crystal & space group & case & functional & E$_{surf}$ [J m⁻²] \\
\hline
Ga$_{2}$AlPAs$_{2}$ & #44 & (010) surface, 11.9 Å film & DFT-PBEsol & 0.67 \\